MACE-MPA-0 (machine-learned potential) run on tetragonal Al2CoIr2MnTi2 (P-4m2) finished: elastic stiffness c44 = 127.9 GPa, ν_H = 0.291, speed of sound (longitudinal, polycrystalline) = 5.613 km/s, S-wave velocity of the polycrystalline material = 3.046 km/s, Debye characteristic temperature from elastic data = 422.4 K
PET-OMat-S (machine-learned potential) run on MoCo3Si5 (P3m1) finished: elastic stiffness c44 = 80.79 GPa, ν_H = 0.289, speed of sound (longitudinal, polycrystalline) = 6.788 km/s, S-wave velocity of the polycrystalline material = 3.695 km/s, Debye characteristic temperature from elastic data = 517.4 K
MACE-MPA-0 (machine-learned potential) run on rhombohedral In7Pd2Y3 (R-3m) finished: elastic stiffness c44 = 4.50 GPa, ν_H = 0.416
Stillinger-Weber (force field) run on rhombohedral Cd4S4SeZn (R3m) finished: elastic stiffness c44 = 37.01 GPa, ν_H = 0.240, speed of sound (longitudinal, polycrystalline) = 4.894 km/s, S-wave velocity of the polycrystalline material = 2.862 km/s, Debye characteristic temperature from elastic data = 325.7 K
SevenNet-l3i5 (machine-learned potential) run on rhombohedral Cd6Co (R-3) finished: elastic stiffness c44 = 4.95 GPa, ν_H = 0.467, speed of sound (longitudinal, polycrystalline) = 2.802 km/s, S-wave velocity of the polycrystalline material = 0.701 km/s, Debye characteristic temperature from elastic data = 87.70 K
PET-OMAD-S (machine-learned potential) run on tetragonal As2In7P5 (I-4m2) finished: elastic stiffness c44 = 39.77 GPa, ν_H = 0.294, empirically estimated Vickers hardness = 4.478 GPa, speed of sound (longitudinal, polycrystalline) = 4.499 km/s, S-wave velocity of the polycrystalline material = 2.430 km/s, Debye characteristic temperature from elastic data = 272.0 K
PET-OMat-S (machine-learned potential) run on trigonal AuPt2Te6 (P-31m) finished: elastic stiffness c44 = 31.61 GPa, ν_H = 0.279, speed of sound (longitudinal, polycrystalline) = 3.062 km/s, S-wave velocity of the polycrystalline material = 1.696 km/s, Debye characteristic temperature from elastic data = 189.6 K
SevenNet-l3i5 (machine-learned potential) run on monoclinic CdSeTe4Zn4 (Cm) finished: elastic stiffness c44 = 15.51 GPa, ν_H = 0.320, speed of sound (longitudinal, polycrystalline) = 3.503 km/s, S-wave velocity of the polycrystalline material = 1.802 km/s, Debye characteristic temperature from elastic data = 194.2 K
MACE-MPA-0 (machine-learned potential) run on tetragonal AsPaSe (P4/nmm) finished: elastic stiffness c44 = 52.16 GPa, ν_H = 0.297, speed of sound (longitudinal, polycrystalline) = 3.992 km/s, S-wave velocity of the polycrystalline material = 2.145 km/s, Debye characteristic temperature from elastic data = 253.2 K
MACE-MPA-0 (machine-learned potential) run on NbZr2SiC4 (P3m1) finished: elastic stiffness c44 = 26.14 GPa, ν_H = 0.399, speed of sound (longitudinal, polycrystalline) = 6.275 km/s, S-wave velocity of the polycrystalline material = 2.578 km/s, Debye characteristic temperature from elastic data = 355.8 K
MACE-MPA-0 (machine-learned potential) run on tetragonal MnNiPt6 (I4/mmm) finished: elastic stiffness c44 = 89.24 GPa, ν_H = 0.356, speed of sound (longitudinal, polycrystalline) = 4.398 km/s, S-wave velocity of the polycrystalline material = 2.082 km/s, Debye characteristic temperature from elastic data = 283.6 K
Stillinger-Weber (force field) run on Zn7STe6 (I-4m2) finished: elastic stiffness c44 = 26.48 GPa, ν_H = 0.330, speed of sound (longitudinal, polycrystalline) = 4.057 km/s, S-wave velocity of the polycrystalline material = 2.044 km/s, Debye characteristic temperature from elastic data = 227.3 K
PBEsol run on CaSc2O4 (Fd-3m) finished: elastic stiffness c44 = 74.93 GPa, ν_H = 0.342, speed of sound (longitudinal, polycrystalline) = 7.761 km/s, S-wave velocity of the polycrystalline material = 3.803 km/s, Debye characteristic temperature from elastic data = 539.3 K
MACE-MPA-0 (machine-learned potential) run on tetragonal NiV8 (I4/mmm) finished: elastic stiffness c44 = 42.92 GPa, ν_H = 0.382, speed of sound (longitudinal, polycrystalline) = 6.276 km/s, S-wave velocity of the polycrystalline material = 2.743 km/s, Debye characteristic temperature from elastic data = 391.4 K
MACE-MPA-0 (machine-learned potential) run on hexagonal MoN4V2Zr (P-6m2) finished: elastic stiffness c44 = 138.3 GPa, ν_H = 0.313, speed of sound (longitudinal, polycrystalline) = 8.835 km/s, S-wave velocity of the polycrystalline material = 4.608 km/s, Debye characteristic temperature from elastic data = 710.5 K
HSE06 run on Rb2SeBr6 (Fm-3m), on the lattice of Rb2SeCl6 finished: elastic stiffness c44 = 15.92 GPa, ν_H = 0.309, speed of sound (longitudinal, polycrystalline) = 3.091 km/s, S-wave velocity of the polycrystalline material = 1.626 km/s, Debye characteristic temperature from elastic data = 175.1 K
r2SCAN run on LiNbIrTl (F-43m) finished: elastic stiffness c44 = 78.13 GPa, ν_H = 0.343, speed of sound (longitudinal, polycrystalline) = 4.332 km/s, S-wave velocity of the polycrystalline material = 2.115 km/s, Debye characteristic temperature from elastic data = 279.4 K
SevenNet-l3i5 (machine-learned potential) run on trigonal Mg2NiO3 (P-3m1) finished: elastic stiffness c44 = 94.85 GPa, ν_H = 0.249, speed of sound (longitudinal, polycrystalline) = 8.039 km/s, S-wave velocity of the polycrystalline material = 4.648 km/s, Debye characteristic temperature from elastic data = 726.1 K
MACE-MPA-0 (machine-learned potential) run on Pt4Cu3AgPb8 (P-3m1) finished: elastic stiffness c44 = 16.85 GPa, ν_H = 0.350, speed of sound (longitudinal, polycrystalline) = 2.565 km/s, S-wave velocity of the polycrystalline material = 1.233 km/s, Debye characteristic temperature from elastic data = 144.7 K
PBEsol run on VIr3 (Pm-3m), at 2 GPa finished: elastic stiffness c44 = 294.2 GPa, ν_H = 0.228, speed of sound (longitudinal, polycrystalline) = 6.012 km/s, S-wave velocity of the polycrystalline material = 3.571 km/s, Debye characteristic temperature from elastic data = 493.1 K
SevenNet-l3i5 (machine-learned potential) run on rhombohedral As6NbO12 (R-3) finished: elastic stiffness c44 = 4.87 GPa, ν_H = 0.034, speed of sound (longitudinal, polycrystalline) = 1.651 km/s, S-wave velocity of the polycrystalline material = 1.147 km/s, Debye characteristic temperature from elastic data = 143.8 K
PBEsol run on tetragonal InMnTa2 (P4/mmm), in the unit cell of Hf2MnIn finished: elastic stiffness c44 = 6.89 GPa
PET-OMAD-S (machine-learned potential) run on tetragonal In2MoO6 (I-42m) finished: elastic stiffness c44 = 40.75 GPa, ν_H = 0.354, speed of sound (longitudinal, polycrystalline) = 5.781 km/s, S-wave velocity of the polycrystalline material = 2.746 km/s, Debye characteristic temperature from elastic data = 392.2 K
SevenNet-l3i5 (machine-learned potential) run on tetragonal CoGaNi2 (P4/mmm) finished: elastic stiffness c44 = 102.2 GPa, ν_H = 0.334, speed of sound (longitudinal, polycrystalline) = 5.528 km/s, S-wave velocity of the polycrystalline material = 2.760 km/s, Debye characteristic temperature from elastic data = 408.8 K
PET-OMAD-S (machine-learned potential) run on rhombohedral C2N2Ti3W (R-3m) finished: elastic stiffness c44 = 197.2 GPa, ν_H = 0.247, speed of sound (longitudinal, polycrystalline) = 7.781 km/s, S-wave velocity of the polycrystalline material = 4.508 km/s, Debye characteristic temperature from elastic data = 699.3 K
PET-MAD-S 1.6+D3(BJ) (machine-learned potential) run on trigonal As2Br2MoW (P3m1) finished: elastic stiffness c44 = 9.48 GPa, ν_H = 0.283
MACE-MPA-0 (machine-learned potential) run on tetragonal Ca4O5Zn (I4) finished: elastic stiffness c44 = 68.15 GPa, ν_H = 0.248, speed of sound (longitudinal, polycrystalline) = 6.964 km/s, S-wave velocity of the polycrystalline material = 4.032 km/s, Debye characteristic temperature from elastic data = 561.0 K
PET-OMAD-S (machine-learned potential) run on BeHg3S4 (R3m) finished: elastic stiffness c44 = 18.63 GPa, ν_H = 0.370, speed of sound (longitudinal, polycrystalline) = 3.502 km/s, S-wave velocity of the polycrystalline material = 1.589 km/s, Debye characteristic temperature from elastic data = 189.7 K
MACE-MPA-0 (machine-learned potential) run on UAs2 (P4/nmm) finished: elastic stiffness c44 = 52.93 GPa, ν_H = 0.265, speed of sound (longitudinal, polycrystalline) = 4.111 km/s, S-wave velocity of the polycrystalline material = 2.325 km/s, Debye characteristic temperature from elastic data = 278.2 K
PET-OMAD-S (machine-learned potential) run on rhombohedral Ca4NiSe6 (R-3c) finished: elastic stiffness c44 = 17.26 GPa, ν_H = 0.289, speed of sound (longitudinal, polycrystalline) = 3.730 km/s, S-wave velocity of the polycrystalline material = 2.032 km/s, Debye characteristic temperature from elastic data = 237.4 K
PET-MAD-S 1.6 (machine-learned potential) run on tetragonal ordered ZnSe0.2Te0.8 (I-4) finished: elastic stiffness c44 = 33.57 GPa, ν_H = 0.281, speed of sound (longitudinal, polycrystalline) = 3.842 km/s, S-wave velocity of the polycrystalline material = 2.120 km/s, Debye characteristic temperature from elastic data = 233.7 K
MACE-MPA-0 (machine-learned potential) run on trigonal AgAl6NiPt2 (P3m1) finished: elastic stiffness c44 = 60.33 GPa, ν_H = 0.299, speed of sound (longitudinal, polycrystalline) = 5.312 km/s, S-wave velocity of the polycrystalline material = 2.845 km/s, Debye characteristic temperature from elastic data = 375.9 K